1. the aqueous cleavage of the Al-N bond of Al(OH)2(H2O)-NHAl(OH)2(H2O) (a cluster model of AlN) by water, 3 further explicit waters, in pure water, hydrolysis: PBE0-D3(BJ)/SMD//B3LYP-D4 (remark: this method missed its lab check; the metal has fewer neighbors than in many solids, so may react far more easily than its film; the metal may hold too few waters; ωB97M-V's barriers on metals are below measured ones; forms with a further bridge, which can be much lower, were left out) activation free energy at 25 °C (largest rise from the reactants or any earlier minimum) 50.9 kJ mol⁻¹, base-10 logarithm of the per-bond Eyring rate (s⁻¹) in neat water at 25 °C 3.9
2. the aqueous oxidation of the In-As bond of In(OH)2(H2O)-AsH2 (a cluster model of InAs) by Cl2, 3 further explicit waters, etchant at 1 mol/L, an alternative to the lowest path found, multistep oxidation: ωB97M-V/SMD//B3LYP-D4 (remark: this method missed its lab check; rough, as a constrained structure stands in for a saddle; the metal has fewer neighbors than in many solids, so may react far more easily than its film; the metal may hold too few waters; ωB97M-V's barriers on metals are below measured ones) activation free energy at 25 °C (largest rise from the reactants or any earlier minimum) 17.6 kJ mol⁻¹
3. Si–O bond cleavage in Si(OSiH₃)₃-OSiH₃ (SiO₂ cluster model) by HF₂⁻ and NH₄⁺ in aqueous solution, with 3 extra water molecules treated explicitly, 1 mol L⁻¹ preassembled etchant, via an associative pathway: LC-ωPBE-D3(BJ)/SMD//B3LYP-D4 (remark: this method missed its lab check) activation free energy at 25 °C (largest rise from the reactants or any earlier minimum) 58.0 kJ mol⁻¹, log10 of the per-bond transition state theory rate in s⁻¹ at 25 °C with 1 M preformed etchant complex 2.6
4. aqueous cleavage of the Hf-N bond of Hf(NH2)3-NHHf(NH2)3 (a cluster model of a nitrogen-rich nitride of Hf) by F⁻, with 3 more explicit water molecules and 1 mol dm⁻³ etchant, entering group attaches to the metal first, not the most favourable route found: ωB97M-V/C-PCM//B3LYP-D4 (remark: this method missed its lab check; rough, as a constrained structure stands in for a saddle; the metal has fewer neighbors than in many solids, so may react far more easily than its film; the metal may hold too few waters; ωB97M-V's barriers on metals are below measured ones; forms with a further bridge, which can be much lower, were left out) activation free energy at 25 °C (largest rise from the reactants or any earlier minimum) 91.9 kJ mol⁻¹
5. aqueous-phase scission of the tin–oxygen bond in SnF₃-OSn(OH)₃ (a molecular model for SnO₂) by the F⁻ ion, with 3 more explicit water molecules and 1 mol dm⁻³ etchant, entering group attaches to the metal first, not the most favourable route found: PBE0-D3(BJ)/SMD//B3LYP-D4 (remark: this method missed its lab check; the metal has fewer neighbors than in many solids, so may react far more easily than its film; the metal may hold too few waters; ωB97M-V's barriers on metals are below measured ones; forms with a further bridge, which can be much lower, were left out) activation free energy at 25 °C (largest rise from the reactants or any earlier minimum) 86.9 kJ mol⁻¹
6. aqueous Al(OH)₂(H₂O)-NHAl(OH)₂(H₂O) + HBr reaction (Al–N cleavage, AlN cluster model), pathway with the new ligand coordinating to the metal first, 3 additional explicit waters, preformed etchant complex at 1 mol/L: ωB97M-V/SMD//B3LYP-D4 (remark: this method missed its lab check; the metal has fewer neighbors than in many solids, so may react far more easily than its film; the metal may hold too few waters; ωB97M-V's barriers on metals are below measured ones; forms with a further bridge, which can be much lower, were left out) activation free energy at 25 °C (largest rise from the reactants or any earlier minimum) 78.0 kJ mol⁻¹, log10 of the per-bond transition state theory rate in s⁻¹ at 25 °C with 1 M preformed etchant complex -0.9
7. the aqueous cleavage of the Si-C bond of SiF3-C2H5 (a cluster model of a low-k film, as made or after a plasma) by F⁻, 3 further explicit waters, etchant at 1 mol/L, an alternative to the lowest path found, associative path: r²SCAN-D4/SMD//B3LYP-D4 (remark: this method missed its lab check) activation free energy at 25 °C (largest rise from the reactants or any earlier minimum) 125.0 kJ mol⁻¹
8. the aqueous cleavage of the Si-Si bond of SiH(OSiH3)2-SiH3 (a cluster model of silicon's native oxide) by NH2O⁻, 3 further explicit waters, etchant at 1 mol/L, associative path: r²SCAN-D4/SMD//B3LYP-D4 (remark: this method missed its lab check) activation free energy at 25 °C (largest rise from the reactants or any earlier minimum) 30.9 kJ mol⁻¹, decadic logarithm of the Eyring–Polanyi rate per bond in s⁻¹ at 25 °C with etchant at 1 mol dm⁻³ 7.4
9. cleavage of the Si–N bond in the silicon nitride model cluster Si(NH₂)₂(OH)-NH₂ by aqueous OH⁻ in the presence of N(CH₃)₄⁺, with 3 extra water molecules treated explicitly, 1 mol L⁻¹ preassembled etchant, via an associative pathway: PBE0-D3(BJ)/SMD//B3LYP-D4 (remark: this method missed its lab check; ωB97M-V's Si-N barriers are far below those from measured etch rates) activation free energy at 25 °C (largest rise from the reactants or any earlier minimum) 68.9 kJ mol⁻¹, log10 of the per-bond transition state theory rate in s⁻¹ at 25 °C with 1 M preformed etchant complex 0.7
10. oxidation of GeH₃-SiH₃ (cluster model of SiGe) at the Ge-Si bond by CH₃CO₃H in the presence of HF in water, concerted oxidation pathway, 3 extra explicit waters, 1 mol L⁻¹ pre-associated etchant: LC-ωPBE-D3(BJ)/SMD//B3LYP-D4 (remark: this method missed its lab check; ωB97M-V's barriers for Ge and SiGe are far above those from measured etch rates) activation free energy at 25 °C (largest rise from the reactants or any earlier minimum) 138.0 kJ mol⁻¹, log10 of the per-bond transition state theory rate in s⁻¹ at 25 °C with 1 M preformed etchant complex -11.4
11. aqueous Si(OH)₂F-OSiH₃ + HF reaction (Si–O cleavage, SiO₂ cluster model), with 1 more explicit water and 1 M etchant, adduct-forming associative path: LC-ωPBE-D3(BJ)/SMD//B3LYP-D4 (remark: this method missed its lab check) activation free energy at 25 °C (largest rise from the reactants or any earlier minimum) 60.1 kJ mol⁻¹, decadic logarithm of the Eyring–Polanyi rate per bond in s⁻¹ at 25 °C with etchant at 1 mol dm⁻³ 2.3
12. reaction of GaCl₂(H₂O)–OGa(OH)₂(H₂O) (model compound for Ga₂O₃) with HF and the H₃O⁺ ion that cleaves the Ga–O linkage in water, pathway with the new ligand coordinating to the metal first, 3 additional explicit waters, preformed etchant complex at 1 mol/L: LC-ωPBE-D3(BJ)/SMD//B3LYP-D4 (remark: this method missed its lab check; rough, as its top isn't a saddle; the metal has fewer neighbors than in many solids, so may react far more easily than its film; the metal may hold too few waters; ωB97M-V's barriers on metals are below measured ones; forms with a further bridge, which can be much lower, were left out) activation free energy at 25 °C (largest rise from the reactants or any earlier minimum) 25.9 kJ mol⁻¹, log10 of the per-bond transition state theory rate in s⁻¹ at 25 °C with 1 M preformed etchant complex 8.3
13. the aqueous oxidation of the Si-Si bond of SiH2-SiH2 in the ring SiH2(SiH2)3 (a cluster model of amorphous silicon) by HO2⁻, 3 further explicit waters, etchant at 1 mol/L, an alternative to the lowest path found, multistep oxidation: r²SCAN-D4/SMD//B3LYP-D4 (remark: this method missed its lab check) activation free energy at 25 °C (largest rise from the reactants or any earlier minimum) 31.5 kJ mol⁻¹
14. Si-N bond breaking in silicon nitride (modeled by the cluster SiF₃-N(SiH₃)₂) by an aqueous etchant of HF plus H₃PO₄, with 3 extra water molecules treated explicitly, 1 mol L⁻¹ preassembled etchant, via an associative pathway: PBE0-D3(BJ)/SMD//B3LYP-D4 (remark: this method missed its lab check; another of the molecules may react from a side branch more easily; ωB97M-V's Si-N barriers are far below those from measured etch rates) activation free energy at 25 °C (largest rise from the reactants or any earlier minimum) 36.3 kJ mol⁻¹, log10 of the per-bond transition state theory rate in s⁻¹ at 25 °C with 1 M preformed etchant complex 6.4
15. aqueous oxidation of the Si-Si bond of SiH(OH)-SiH2 in the ring SiH(OH)(SiH2)5 (a cluster model of amorphous silicon) by peracetic acid, 3 extra explicit H2O, [etchant] = 1 M, multistep oxidation pathway: r²SCAN-D4/SMD//B3LYP-D4 (remark: this method missed its lab check) activation free energy at 25 °C (largest rise from the reactants or any earlier minimum) 55.2 kJ mol⁻¹, decadic logarithm of the Eyring–Polanyi rate per bond in s⁻¹ at 25 °C with etchant at 1 mol dm⁻³ 3.1
16. hydrolytic Sn–N bond cleavage with H₃O⁺ in acidic aqueous solution (oxidised tin nitride surface modelled as a Sn(OH)₃-NHSn(OH)₃ cluster), 3 more waters included explicitly, 1 mol dm⁻³ etchant, proceeds by hydrolysis: ωB97M-V/SMD//B3LYP-D4 (remark: this method missed its lab check; rough, as its top isn't a saddle; the metal has fewer neighbors than in many solids, so may react far more easily than its film; the metal may hold too few waters; ωB97M-V's barriers on metals are below measured ones; forms with a further bridge, which can be much lower, were left out) activation free energy at 25 °C (largest rise from the reactants or any earlier minimum) 66.9 kJ mol⁻¹, decadic logarithm of the Eyring–Polanyi rate per bond in s⁻¹ at 25 °C with etchant at 1 mol dm⁻³ 1.1
17. the aqueous cleavage of the Si-N bond of Si(NH2)(OH)2-N(SiH3)2 (a cluster model of silicon nitride) by HO2⁻ (keeping its O-O bond), 3 further explicit waters, etchant at 1 mol/L, associative path: LC-ωPBE-D3(BJ)/SMD//B3LYP-D4 (remark: this method missed its lab check; ωB97M-V's Si-N barriers are far below those from measured etch rates) activation free energy at 25 °C (largest rise from the reactants or any earlier minimum) 57.6 kJ mol⁻¹, decadic logarithm of the Eyring–Polanyi rate per bond in s⁻¹ at 25 °C with etchant at 1 mol dm⁻³ 2.7
18. aqueous cleavage of the Ge-O bond of GeH2(GeH3)-OH (a cluster model of germanium) by water, associative mechanism, in pure water, 3 extra water molecules treated explicitly: ωB97M-V/SMD//B3LYP-D4 (remark: this method missed its lab check) activation free energy at 25 °C (largest rise from the reactants or any earlier minimum) 101.8 kJ mol⁻¹, base-10 logarithm of the per-bond Eyring rate (s⁻¹) in neat water at 25 °C -5.0
19. cleavage of Si(SiH₃)F₂-H at the Si-H bond by HF₂⁻ in the presence of NH₄⁺ in aqueous solution, as a model of silicon, with 3 extra water molecules treated explicitly, 1 mol L⁻¹ preassembled etchant, via an associative pathway: PBE0-D3(BJ)/SMD//B3LYP-D4 (remark: this method missed its lab check) activation free energy at 25 °C (largest rise from the reactants or any earlier minimum) 40.0 kJ mol⁻¹, log10 of the per-bond transition state theory rate in s⁻¹ at 25 °C with 1 M preformed etchant complex 5.8
20. Si–O bond-breaking step in the wet etching of SiO₂ (modeled by the Si(OSiH₃)₃-OSiH₃ cluster) by aqueous HF with H₃PO₄, with 3 extra water molecules treated explicitly, 1 mol L⁻¹ preassembled etchant, via an associative pathway: ωB97M-V/SMD//B3LYP-D4 (remark: this method missed its lab check) activation free energy at 25 °C (largest rise from the reactants or any earlier minimum) 70.3 kJ mol⁻¹, log10 of the per-bond transition state theory rate in s⁻¹ at 25 °C with 1 M preformed etchant complex 0.5
21. Si-O scission by HF(aq) in Si(OH)₃-OGa(OH)₂(H₂O) (Ga silicate cluster), 3 additional explicit water molecules, 1 M etchant, associative pathway, not the lowest path found: ωB97M-V/SMD//B3LYP-D4 (remark: this method missed its lab check; the metal has fewer neighbors than in many solids, so may react far more easily than its film; the metal may hold too few waters; forms with a further bridge, which can be much lower, were left out) activation free energy at 25 °C (largest rise from the reactants or any earlier minimum) 58.9 kJ mol⁻¹
22. the aqueous oxidation of the Si-Si bond of SiH2(OH)-SiH3 (a cluster model of silicon) by H2O2 with HCl, 3 further explicit waters, etchant at 1 mol/L, its parts already together, multistep oxidation: DLPNO-CCSD(T)/CBS//B3LYP-D4 plus ωB97M-V/SMD solvation (remark: this method missed its lab check) activation free energy at 25 °C (largest rise from the reactants or any earlier minimum) 89.7 kJ mol⁻¹, log10 of the per-bond transition state theory rate in s⁻¹ at 25 °C with 1 M preformed etchant complex -2.9
23. aqueous ScCl₂(H₂O)-OSc(OH)₂(H₂O) + H₃PO₄ reaction (Sc–O cleavage, Sc₂O₃ cluster model), explicit solvation by 3 further H2O, 1 mol dm⁻³ etchant, mechanism in which the metal first coordinates the new ligand: PBE0-D3(BJ)/SMD//B3LYP-D4 (remark: this method missed its lab check; the metal has fewer neighbors than in many solids, so may react far more easily than its film; the metal may hold too few waters; ωB97M-V's barriers on metals are below measured ones; forms with a further bridge, which can be much lower, were left out) activation free energy at 25 °C (largest rise from the reactants or any earlier minimum) 38.3 kJ mol⁻¹, decadic logarithm of the Eyring–Polanyi rate per bond in s⁻¹ at 25 °C with etchant at 1 mol dm⁻³ 6.1
24. aqueous cleavage of the Si-O bond of Si-OH at a corner of the cube Si8O12, whose other corners bear H (a cluster model of SiO2) by water (helped by H3PO4), 3 additional explicit water molecules, 1 M etchant, associative pathway, not the lowest path found: ωB97M-V/C-PCM//B3LYP-D4 (remark: this method missed its lab check) activation free energy at 25 °C (largest rise from the reactants or any earlier minimum) 87.6 kJ mol⁻¹
25. the aqueous oxidation of the Si-Si bond of Si(OH)3-Si(GeH3)3 (a cluster model of SiGe) by peracetic acid, 3 further explicit waters, etchant at 1 mol/L, multistep oxidation: ωB97M-V/C-PCM//B3LYP-D4 (remark: this method missed its lab check) activation free energy at 25 °C (largest rise from the reactants or any earlier minimum) 87.2 kJ mol⁻¹, decadic logarithm of the Eyring–Polanyi rate per bond in s⁻¹ at 25 °C with etchant at 1 mol dm⁻³ -2.5
26. reaction of InCl₂(H₂O)–OIn(OH)₂(H₂O) (model compound for In₂O₃) with HF and the H₃O⁺ ion that cleaves the In–O linkage in water, pathway with the new ligand coordinating to the metal first, 3 additional explicit waters, preformed etchant complex at 1 mol/L: LC-ωPBE-D3(BJ)/SMD//B3LYP-D4 (remark: this method missed its lab check; the metal has fewer neighbors than in many solids, so may react far more easily than its film; the metal may hold too few waters; ωB97M-V's barriers on metals are below measured ones; forms with a further bridge, which can be much lower, were left out) activation free energy at 25 °C (largest rise from the reactants or any earlier minimum) 42.2 kJ mol⁻¹, log10 of the per-bond transition state theory rate in s⁻¹ at 25 °C with 1 M preformed etchant complex 5.4
27. the aqueous cleavage of the Al-O bond of Al(OH)2(H2O)-OSi(OH)3 (a cluster model of a silicate of Al) by OH⁻, 3 further explicit waters, etchant at 1 mol/L, hydrolysis: LC-ωPBE-D3(BJ)/SMD//B3LYP-D4 (remark: this method missed its lab check; the metal has fewer neighbors than in many solids, so may react far more easily than its film; the metal may hold too few waters; ωB97M-V's barriers on metals are below measured ones; forms with a further bridge, which can be much lower, were left out) activation free energy at 25 °C (largest rise from the reactants or any earlier minimum) 54.0 kJ mol⁻¹, decadic logarithm of the Eyring–Polanyi rate per bond in s⁻¹ at 25 °C with etchant at 1 mol dm⁻³ 3.3
28. breaking of the Si-N bond by NH₂O⁻(aq) in SiN_x modeled as the cluster Si(NH₂)₃-N(SiH₃)₂, plus 3 explicit H2O, etchant conc. 1 M, proceeding associatively: r²SCAN-D4/SMD//B3LYP-D4 (remark: this method missed its lab check; ωB97M-V's Si-N barriers are far below those from measured etch rates) activation free energy at 25 °C (largest rise from the reactants or any earlier minimum) 54.6 kJ mol⁻¹, decadic logarithm of the Eyring–Polanyi rate per bond in s⁻¹ at 25 °C with etchant at 1 mol dm⁻³ 3.2
29. F⁻-induced cleavage of the Si-C bond of Si(OH)₃-CH₂F in water (cluster model of an as-deposited or plasma-treated low-k film), plus 3 explicit H2O, etchant conc. 1 M, proceeding associatively: LC-ωPBE-D3(BJ)/SMD//B3LYP-D4 (remark: this method missed its lab check) activation free energy at 25 °C (largest rise from the reactants or any earlier minimum) 148.7 kJ mol⁻¹, decadic logarithm of the Eyring–Polanyi rate per bond in s⁻¹ at 25 °C with etchant at 1 mol dm⁻³ -13.3
30. Si-H cleavage by HF₂⁻(aq) in Si(SiH₃)₃-H (cluster model for Si), 4 additional explicit H₂O, etchant at 1 mol L⁻¹, alternative pathway (direct, no adduct) rather than the lowest found: r²SCAN-D4/SMD//B3LYP-D4 (remark: this method missed its lab check) activation free energy at 25 °C (largest rise from the reactants or any earlier minimum) 86.3 kJ mol⁻¹
31. aqueous-phase hydrolysis of the Si–O linkage in Si(CH₃)(OH)₂-OSi(OH)₃, a cluster mimicking a low-dielectric-constant organosilicate, with the assistance of NH₃, plus 3 explicit H2O, etchant conc. 1 M, proceeding associatively: r²SCAN-D4/SMD//B3LYP-D4 (remark: this method missed its lab check) activation free energy at 25 °C (largest rise from the reactants or any earlier minimum) 71.5 kJ mol⁻¹, decadic logarithm of the Eyring–Polanyi rate per bond in s⁻¹ at 25 °C with etchant at 1 mol dm⁻³ 0.3
32. attack of the HO₂⁻ anion on the Si-N bond of the silicon nitride model cluster Si(NHSiH₃)F₂-NHSiH₃ in aqueous solution, cleaving it with the O-O bond of the anion preserved, plus 3 explicit H2O, etchant conc. 1 M, proceeding associatively: LC-ωPBE-D3(BJ)/SMD//B3LYP-D4 (remark: this method missed its lab check; ωB97M-V's Si-N barriers are far below those from measured etch rates) activation free energy at 25 °C (largest rise from the reactants or any earlier minimum) 51.0 kJ mol⁻¹, decadic logarithm of the Eyring–Polanyi rate per bond in s⁻¹ at 25 °C with etchant at 1 mol dm⁻³ 3.9